Computed values

formula, symmetry, theory, remark, electron effective mass [m0]
LiCaAs, P4/nmm, mBEEF, -, 0.25
SrLa₂SnO₆, R3̄, DFT (LDA), -, 0.48
Cs₂BaCl₄, I4/mmm, DFT (LDA), -, 0.44
In₂Ga₂SeS₂Te, Cm, r2SCAN+D3(BJ), -, 0.17
Sr₄SeTe₃, Cmmm, TASK, doubtful, 0.37
CsScS₂O₈, P3̄m1, DFT-PBEsol, doubtful, 1.18
Ga₃Al₃B₂P₈, R3m, DFT-r2SCAN, -, 0.29
Ca3PtO4, I4/mmm, DFT-PBEsol, -, 0.84